Calculated properties

Formula & Space group & Case & Theory & Remark & Surface energy [J/m2] \\
\hline
HfTiGeSi$_{3}$ & C2 & (100) facet, 4.3 Å thick layer & GGA-PBE & doubtful: it includes the strain energy of another functional's geometry & 1.5 \\
Pb5SnSe6 & C2/m & (010) surface, 12.9 Å film & PBE+rVV10L & doubtful: it includes the strain energy of another functional's geometry & 0.5 \\
MgHf$_{2}$N$_{3}$I & P4/mmm & (110) facet, 11.2 Å thick layer & PET-OMat-S (machine-learned potential) & - & 0.5 \\
WSiC2 & R3m & (11-20) surface, 9.3 Å film & PET-OMat-S (machine-learned potential) & - & 1.9 \\
Heusler MnCo$_{2}$Si & - & (110) facet, 5.9 Å thick layer & GGA-PBEsol & - & 2.5 \\
ZnSnN$_{2}$ & R3m & (11-20) facet, 5.1 Å thick layer & GGA-PBEsol & doubtful: it includes the strain energy of another functional's geometry & 1.5 \\
TaSi$_{2}$ & Fddd & (001) facet, 6.5 Å thick layer & GGA-PBEsol & - & 2.5 \\
Mn2B & I4/mcm & (101) surface, 4.8 Å film & r²SCAN & doubtful: it includes the strain energy of another functional's geometry & 3.7 \\
CdZn2O3 & P3m1 & (11-20) surface, 8.4 Å film & MACE-MPA-0 (machine-learned potential) & - & 0.7 \\
TiHfCN & P4/mmm & (110) facet, 4.5 Å thick layer & DFT-LDA & doubtful: it includes the strain energy of another functional's geometry & 2.0 \\
vacancy-ordered double perovskite Cs$_{2}$SnCl$_{6}$ & Fm-3m & (111) facet, 6.2 Å thick layer & MACE-MPA-0 (machine-learned potential) & - & 0.1 \\
Hg$_{2}$SSe & P3m1 & (11-20) facet, 4.3 Å thick layer & PBE+D4 & doubtful: it includes the strain energy of another functional's geometry & 0.2 \\